ωB97X-D3(BJ) predicts that the transition state of the gas-phase reaction Hf(CH3O)3Cp + SiH(OSiH3)3 → HfH(CH3O)3 + Si(OSiH3)3(cyclo[CHCHCHCHCH]) (singlet path; second reactant: a molecular model of a hydride; surface modeled: silica) (remark: another of the model's groups binds in the highest saddle, which may lie too low) has an imag. freq. (abs. value) of 85 cm^-1, a length of the additional Hf-Si bond between the two reactants of 2.98 angstrom, a MBO of the extra Hf–Si bond between the two reactants of 0.15, a length of the additional Hf-O bond between the two reactants of 2.30 angstrom, a MBO of the extra Hf–O bond between the two reactants of 0.28 and a length of the additional C-Si bond between the two reactants of 2.60 angstrom.

DFT (r2SCAN) gives Si at the Σ9 (114)[1-10] symmetric tilt grain boundary in fcc Cu (one solute atom per 1.08 nm²) (remark: this method missed its lab check) a solute binding energy at the most stable site relative to a substitutional site in bulk Cu, negative if bound of -0.12 eV.

r2SCAN on HSE06 geometries predicts that the chlorine–nitrogen complex (ClO–NO) in sapphire (aluminum(III) oxide) (charge +1, spin 1/2, about C1 symmetry, nucleus: O with 4 Al at 1.86 to 1.98 Å, 2.71 Å from the atom with the most spin) (remark: in a test radical the isotropic part was over 25% off the all-electron value) has an isotropic part of the ¹⁷O hyperfine tensor of -3.79 MHz and an A<sub>dip</sub>(¹⁷O) (A∥ = A<sub>iso</sub> + 2A_dip) of -3.25 MHz.

CCSD(T)//ωB97X-D3(BJ) gives the gas-phase dissociation TiCl4(PH3) → TiCl4 + PH3 (remark: not checked against measurements; some of this molecule's thresholds have a large triples correction) a BDE at 0 K of 0.15 eV.

HSE06 on r2SCAN+rVV10 geometries predicts that wurtzite-type GaN with magnesium substituted on 37.5% and tungsten on 12.5% of the cation sites (stress-free, one quasi-random Ga24Mg18W6N48 cell) (remark: this method missed its lab check) has a calculated band gap E<sub>g</sub> (counting any defect levels) of 0.94 eV.

DD-r2SCAN gives N on O's site next to a vacancy of O in monoclinic HfO2 (P21/c) (on the O site with 4 Hf neighbours at a mean 2.20 Å and the O site with 3 Hf neighbours at a mean 2.08 Å, net spin 1 μB at charge +2 and 0 μB at charge +1, in a metastable form at charge +2) (remark: one charge is never the lowest (negative U); such values missed their lab check) a Franck–Condon shift d<sub>FC</sub> in charge state +2, from the geometry of charge state +1 of 1.19 eV, a Huang-Rhys parameter for charge state +2, from the relaxed geometry of charge state +1 of 42, an effective vibrational energy ħΩ of the charge +2 state along the +2/+1 configuration coordinate of 24 meV, a Franck–Condon shift d<sub>FC</sub> in charge state +1, from the geometry of charge state +2 of 1.35 eV, a Huang-Rhys parameter for charge state +1, from the relaxed geometry of charge state +2 of 43 and an effective vibrational energy ħΩ of the charge +1 state along the +2/+1 configuration coordinate of 27 meV.

optB88-vdW//rev-vdW-DF2 predicts that the reaction Hf(cyclo[CCHCHCHCH])(NH)* → Hf(NH)* + cyclo[CCHCHCHCH]* on Hf/N-terminated HfN(100) (remark: the same calculation in rev-vdW-DF2 missed its lab check; a much lower path may exist; DFT didn't follow the whole path; the saddle is mainly another motion than the bond's breaking) has a barrier height from the adsorbed reactant to the transition state of 2.13 eV.

LAK on r2SCAN geometries predicts that an O atom (bonded to 2 In, 1 Ga and 1 Zn; 2.93 Å from the defect) at interstitial H (charge -1; as a hydroxyl; nearest metals Ga at 2.3 Å, Ga at 2.3 Å, Ga at 2.7 Å, In at 2.8 Å and In at 2.9 Å) in amorphous phase of In-Ga-Zn-O with 2:3:1 cation stoichiometry (remark: such values missed their lab check; a learned potential made the glass; metals trap two of the electrons, and in HSE06 such forms are almost never as stable as charge +1) has a nuclear quadrupole coupling constant C_Q of ¹⁷O of 2.57 MHz.

r2SCAN on HSE06 geometries gives the aluminum–magnesium complex (AlGa–MgGa) in monoclinic gallium sesquioxide (charge 0, spin 1/2, on the Ga site with 6 O at a mean 2.00 Å and the Ga site with 6 O at a mean 2.00 Å, about C1 symmetry, nucleus: Ga with 4 O at 1.81 to 1.93 Å, 1.93 Å from the atom with the most spin) a nuclear quadrupole coupling constant (NQCC) of gallium-69 of 30.3 MHz and a spin-up minus spin-down electron count in the atom's Voronoi cell of -0.006 electrons.

RPBE//rev-vdW-DF2 predicts that AlCl surface species on a Ni<sub>2</sub>Al<sub>3</sub>(10-11) slab with aluminum termination (remark: the same calculation in rev-vdW-DF2 missed its lab check on binding energies) has an adsorption Gibbs free energy ΔG<sub>ads</sub>(T, p) at T = 200 °C and p = 10 Pa, harmonic approximation of -0.94 eV, an adsorption Gibbs free energy ΔG<sub>ads</sub>(T, p) at T = 300 °C and p = 10 Pa, harmonic approximation of -0.70 eV and an adsorption Gibbs free energy ΔG<sub>ads</sub>(T, p) at T = 400 °C and p = 10 Pa, harmonic approximation of -0.47 eV.

r2SCAN ΔSCF on HSE06 geometries gives an O atom (bonded to 2 Si at 1.57 to 1.76 Å with an angle of 133°; 2.3 Å from the defect's centre; 5.0 Å into the amorphous SiO2 from the interface) at interstitial H (charge -1; 4.7 Å into the amorphous SiO2 from the interface) in a stack of monoclinic HfO2(001) on amorphous SiO2 (remark: atoms' shifts narrowly missed their lab check; one small model of the interface; includes this model's interface dipole) an O 1s binding energy shift with respect to the average peak position within the monoclinic HfO<sub>2</sub> without the defect of -0.87 eV.

LAK on r2SCAN geometries gives an O atom (bonded to 1 Ga and 3 Zn; 3.07 Å from the defect) at interstitial H (charge -1; as H on metal; nearest metals Zn at 1.6 Å, Ga at 1.7 Å, Ga at 3.0 Å, Ga at 3.1 Å and Ga at 3.6 Å) in amorphous Ga-Zn mixed oxide with a molar Ga-to-Zn ratio of 5:1 (remark: such values missed their lab check; a learned potential made the glass; usually not the lowest form at this charge) a nuclear quadrupole coupling constant C_Q of ¹⁷O of -3.76 MHz.

HSE06 ΔSCF on r2SCAN+rVV10 geometries predicts that a C atom (bonded to 2 H and 2 C; one of 2 alike) of intact adsorbed BuPO3H2 on hydroxylated monoclinic ZrO2(-111), with 4.5 bridging OH per nm² (coverage 0.75 per nm²) (remark: not checked against measurements; at best metastable, as a reacted form is lower) has a core-level C 1s binding-energy shift (relative to C bonded to 2 H and 2 C in gaseous BuPO3H2, a mean over 2 such atoms) of -0.61 eV.

PBEsol on HSE06 geometries predicts that the nitrogen–hydrogen complex (N<sub>O</sub>–H<sub>i</sub>) in magnesium monoxide (charge -1, spin 1/2, about Cs symmetry, nucleus: O with 1 H at 1.91 Å and 6 Mg at 2.02 to 2.26 Å, 1.91 Å from the atom with the most spin, mean of 2 alike) (remark: this charge is never the stable one; the sign means little, as η is near 1) has a nuclear quadrupole coupling constant of ¹⁷O of 0.69 MHz.

optB88-vdW//rev-vdW-DF2 predicts that Al(EtCp)Cl adsorbed on Al-terminated NiAl(100) (remark: the same calculation in rev-vdW-DF2 missed its lab check; an adsorbate's ring lies on the surface, and has nearly left its metal; some starts fell apart, so it may be short-lived) has a formation energy (reference phases: Al(s), CH<sub>4</sub>(g), HCl(g), H<sub>2</sub>(g)) of 3.02 eV.

r2SCAN-D4/SMD//B3LYP-D4 gives the aqueous cleavage of the Ge-Ge bond of GeH2-Ge on an edge of a ten-atom cage cut from germanium and capped with H, as on a (100) face (a cluster model of germanium) by water (3 further explicit waters, in pure water, an alternative to the lowest path found, direct path with no adduct) (remark: this method missed its lab check; rough, as a constrained structure stands in for a saddle; ωB97M-V's barriers for Ge and SiGe are far above those from measured etch rates) a ΔG‡(25 °C, largest rise from reactants or any earlier minimum) of 163.7 kJ mol⁻¹.

LAK on r2SCAN geometries predicts that an O atom (neighbours Ga at 1.81 Å (which has 4 O), Zn at 1.89 Å (4 O), Zn at 1.95 Å (4 O); 2.65 Å from the defect) at interstitial H (charge -1; as H on metal; nearest metals Zn at 1.6 Å, Zn at 1.7 Å, Ga at 2.8 Å, Ga at 3.3 Å and Zn at 3.4 Å) in amorphous Ga-Zn mixed oxide with a molar Ga-to-Zn ratio of 1:1 (remark: such values missed their lab check; a learned potential made the glass; usually not the lowest form at this charge; includes a lasting rearrangement of the glass) has a nuclear quadrupole coupling constant C_Q of ¹⁷O of 4.43 MHz and a η<sub>Q</sub> of 0.37.

DFT (r2SCAN) predicts that H interstitial (H_i) near the interface, o-Hf<sub>0.5</sub>Zr<sub>0.5</sub>O<sub>2</sub>(100) on a-Al<sub>2</sub>O<sub>3</sub> (2.1 Å into the amorphous Al2O3 from interface 2, bonded to 1 O at charge +1, bonded to 1 Al at charge -1, Fermi level at the VBM of orthorhombic Hf0.5Zr0.5O2, against H2 molecules) (remark: one site in one model; not checked against measurements) has a ΔH<sub>f</sub> (q = +1) of -2.49 eV, a ΔH<sub>f</sub> (q = 0) of 2.28 eV and a ΔH<sub>f</sub> (q = -1) of 3.74 eV.

r2SCAN ΔSCF on r2SCAN+rVV10 geometries predicts that a surface Al atom (bonded to 3 N, and to C of the adsorbate; 1.6 Å below the adsorbate-free surface's top heavy atom) beside reacted InMe3 (split into C2H6In (on Al and F) and CH3 (on Al)) on AlN(0001) with 3/4 ML of F (1 ML = one per top-layer Al atom) (coverage 1.00 per nm²) (remark: its lab check passed, but had no case like this; the slab has an unscreened polarization field; the slab's own field lowers the top's lines by roughly 0.55 eV against the substrate's; other products may be lower) has an Al 2p3/2 relative binding energy (substrate line set to zero) of -0.90 eV and an initial-state component of the Al 2p3/2 binding energy shift with respect to the substrate line of -1.03 eV.

DFT (PBEsol) predicts that rhombohedral germanium(II) telluride (No. 160) (polar rhombohedral structure, in tension along [2-1-13], other stresses relaxed) has a true stress at 1% elongation of 0.51 GPa, a true stress at 2.5% elongation of 1.17 GPa, a true stress at 5% elongation of 2.03 GPa, a true stress at 7.5% elongation of 2.63 GPa, a true stress at 10% elongation of 2.99 GPa and a true stress at 12.5% elongation of 3.18 GPa.

HSE06-D3(BJ)//r2SCAN+rVV10 gives the etch step (*Si)2(*SiH)Si• + IF5(g) → (*Si)2(*SiH)SiF + IF4(g) (the dangling bond taking F from IF5) on Si(100)-(2×1), with one H on each dimer atom (1.18 nm² cell) (remark: this method missed its lab check on barriers; other bonds change too; semilocal DFT tends to lower or remove radicals' barriers) a reverse barrier from the adsorbed products of 3.14 eV and an overall activation barrier including desorption (largest uphill energy difference from any state to a later one) of 1.54 eV.

ωB97M-V/SMD//B3LYP-D4 gives Si–O bond scission in aqueous SiF<sub>3</sub>-OSi(OSiH<sub>3</sub>)<sub>3</sub>, a molecular model of SiO<sub>2</sub>, by H2O with the aid of H<sub>3</sub>PO<sub>4</sub> (3 further explicit waters, etchant at 1 mol/L, associative path) (remark: this method missed its lab check; in ωB97M-V/SMD it lies below a neighboring minimum, so is no barrier from that side) a ΔG(separated reactants → TS3) at 25 °C with 2 H transfers in TS3 of 23.7 kJ mol⁻¹.

G0W0@ωB97X-D3(BJ)//ωB97X-D3(BJ) predicts that gaseous Co(EtCp)F (name: (ethylcyclopentadienyl)fluorocobalt) (remark: not checked against measurements) has a binding energy of occupied level 37, counted from the highest, with levels of like energy grouped of 24.9 eV, a binding energy of occupied level 38, counted from the highest, with levels of like energy grouped of 27.5 eV and a binding energy of occupied level 39, counted from the highest, with levels of like energy grouped of 33.7 eV.

PBE0-D3(BJ)/SMD//B3LYP-D4 predicts that the reaction Si(OH)<sub>3</sub>-SiF<sub>3</sub> + H2O (Si-Si cleavage, aqueous, Si cluster model) (3 further explicit waters, in pure water, associative path) (remark: this method missed its lab check) has a Gibbs free energy of the reactant complex relative to the separated reactants at 25 °C of -0.7 kJ mol⁻¹, a Gibbs free energy change at 25 °C from the separated reactants to transition state 1 (Si-O bond-forming step) of 36.1 kJ mol⁻¹, a free-energy difference at 25 °C (first intermediate, an adduct, minus separated reactants) of 32.5 kJ mol⁻¹, a free energy of the second transition state (Si–Si bond breaking with hydrogen transfer) with respect to the isolated reactants at 25 °C of 58.2 kJ mol⁻¹, a Gibbs free energy change at 25 °C from the separated reactants to the second intermediate, with the bond broken and a new group bonded to the central atom of 18.6 kJ mol⁻¹ and a ΔG‡ for H transfer via TS3 measured from the separated reactants at 25 °C of 15.0 kJ mol⁻¹.